DFT results

Q: What does DFT (r2SCAN) give for an unsupported 0.61-nm-thick nanosheet with (100) faces, made of Al3Sc [#221] (conduction along [010] at 300 K, decomposed by atomic-sphere projection, 3 layers of atoms, each face ending in aluminum)?
A: The layer-resolved ballistic conductance fraction (layer 1 from the top, Al plane) is 21.6 % and the fraction of the ballistic conductance carried by layer 2 from the top (Al/Sc) is 56.9 %.

Task: estimate the DFT (r2SCAN) result for an unsupported 1.12-nm-thick nanosheet with (111) faces, made of RuAl [#221] (13 atomic layers thick, Al-terminated top and bottom, top side covered with 6.5 ordered Cl adatoms per nm², current in the [10-1] direction at 300 K, site-projected within atomic spheres).
Answer: layer-resolved ballistic conductance fraction (layer 6 from the top, Ru plane) 14.7 %, layer-resolved ballistic conductance fraction (layer 7 from the top, Al plane) 0.3 %, layer-resolved ballistic conductance fraction (layer 8 from the top, Ru plane) 15.8 %, layer-resolved ballistic conductance fraction (layer 9 from the top, Al plane) 0.4 %, layer-resolved ballistic conductance fraction (layer 10 from the top, Ru plane) 14.5 % and layer-resolved ballistic conductance fraction (layer 11 from the top, Al plane) 0.5 %

Task: estimate the DFT (r2SCAN) result for an unsupported 1.78-nm-thick nanosheet with (111) faces, made of Ir [#225] (8 ML, T = 300 K, I ∥ [10-1], atomic-sphere projection).
Answer: fraction of the ballistic conductance carried by layer 1 from the top 14.8 %, fraction of the ballistic conductance carried by layer 2 from the top 12.8 %, fraction of the ballistic conductance carried by layer 3 from the top 11.3 % and fraction of the ballistic conductance carried by layer 4 from the top 11.1 %

Q: What does DFT (r2SCAN) give for an unsupported 1.14-nm-thick nanosheet with (001) faces, made of TaP [#109] (8 atomic layers thick, inequivalent surfaces, Ta termination on top, 300 K, current along the high-conductivity in-plane <100> axis, atomic-sphere projection) (remark: magnetic here, unlike the bulk, perhaps spuriously; functionals differ widely on its moments)?
A: The layer-resolved ballistic conductance fraction (layer 1 from the top, Ta plane) is 30.2 %, the layer-resolved ballistic conductance fraction (layer 2 from the top, P plane) is 1.8 %, the layer-resolved ballistic conductance fraction (layer 3 from the top, Ta plane) is 19.6 %, the layer-resolved ballistic conductance fraction (layer 4 from the top, P plane) is 2.4 %, the layer-resolved ballistic conductance fraction (layer 5 from the top, Ta plane) is 18.3 % and the layer-resolved ballistic conductance fraction (layer 6 from the top, P plane) is 2.6 %.

Q: What does DFT (r2SCAN) give for an unsupported 0.87-nm-thick nanosheet with (111) faces, made of TiSi2 [#70] (axes a, b, c in order of increasing length, 14 layers of atoms, two Si-terminated surfaces each truncated 0.28 Å above the next Si layer, T = 300 K, J ∥ [1-10], using atomic-sphere projection weights) (remark: partly reconstructed from the ideal cut)?
A: The layer-resolved ballistic conductance fraction (layer 7 from the top, Si plane) is 1.8 %.

Task: estimate the DFT (r2SCAN) result for a free-standing 2.29 nm thick (110) film of Rh [Fm-3m] (17 atomic layers, 300 K, current along [1-10], by projection on atomic spheres) (remark: magnetic here, unlike the bulk, perhaps spuriously; functionals differ widely on its moments).
Answer: fraction of the ballistic conductance carried by layer 7 from the top 6.1 %, fraction of the ballistic conductance carried by layer 8 from the top 5.8 % and fraction of the ballistic conductance carried by layer 9 from the top 5.6 %

Task: estimate the DFT-PBEsol result for an unsupported Ø 1.48 nm nanowire with [100] axial orientation, made of Pt [#225] (45 atoms per unit cell, T = 300 K, transport along the wire axis, projected onto atomic spheres) (remark: the k-mesh may miscount a channel).
Answer: relative contribution of under-coordinated atoms to the ballistic conductance 52.0 %

Task: estimate the DFT (r2SCAN) result for an unsupported Ø 0.86 nm nanowire with [111] axial orientation, made of Mo [#229] (10 atoms per unit cell, T = 300 K, transport along the wire axis, projected onto atomic spheres) (remark: magnetic here, unlike the bulk, perhaps spuriously; functionals differ widely on its moments; another spin state competes; the k-mesh may miscount a channel).
Answer: relative contribution of under-coordinated atoms to the ballistic conductance 92.0 %

Q: What does DFT (r2SCAN) give for a free-standing 1.24 nm thick (110) film of CoSi [P213] (24 atomic layers, both faces Si-terminated and cut 0.58 Å above the next Co/Si layer, 300 K, current along [001], by projection on atomic spheres) (remark: magnetic here, unlike the bulk, perhaps spuriously; functionals differ widely on its moments)?
A: The layer-resolved ballistic conductance fraction (layer 1 from the top, Si plane) is 1.1 %, the fraction of the ballistic conductance carried by layer 2 from the top (Co/Si) is 8.3 %, the layer-resolved ballistic conductance fraction (layer 3 from the top, Co plane) is 5.1 %, the layer-resolved ballistic conductance fraction (layer 4 from the top, Co plane) is 4.4 %, the fraction of the ballistic conductance carried by layer 5 from the top (Co/Si) is 5.2 % and the layer-resolved ballistic conductance fraction (layer 6 from the top, Si plane) is 0.6 %.

Q: What does DFT (r2SCAN) give for an unsupported 0.59-nm-thick nanosheet with (101) faces, made of MoSi2 [#139] (6-atomic-layer slab, Si-terminated on both sides, unrelaxed spacing of 0.99 Å to the subsurface Mo layer, ordered F adlayer (7.4 atoms/nm²) on the top surface, T = 300 K, transport along [010], projected onto atomic spheres)?
A: The layer-resolved ballistic conductance fraction (layer 6 from the top, Si plane) is 10.6 %.

Q: What does DFT (r2SCAN) give for a free-standing 0.77 nm thick (100) film of NiSi [Pnma] (12 atomic layers, both faces Si-terminated and cut 0.87 Å above the next Ni layer, with 5.4 H atoms/nm² adsorbed in an ordered layer on the top face, 300 K, current along [010], by projection on atomic spheres)?
A: The layer-resolved ballistic conductance fraction (layer 12 from the top, Si plane) is 5.8 %.

Q: What does DFT (r2SCAN) give for an unsupported 1.13-nm-thick nanosheet with (110) faces, made of CoSi2 [#225] (6 layers of atoms, upper face decorated with ordered oxygen adatoms (5 nm⁻²), J ∥ [1-10], T = 300 K, decomposed by projected weight in spheres around the atoms)?
A: The G_ads/G_total (ballistic, adsorbed O) is 1.6 %, the fraction of the ballistic conductance carried by layer 1 from the top (Co/Si) is 21.6 %, the fraction of the ballistic conductance carried by layer 2 from the top (Co/Si) is 17.0 %, the fraction of the ballistic conductance carried by layer 3 from the top (Co/Si) is 15.6 %, the fraction of the ballistic conductance carried by layer 4 from the top (Co/Si) is 13.8 % and the fraction of the ballistic conductance carried by layer 5 from the top (Co/Si) is 13.2 %.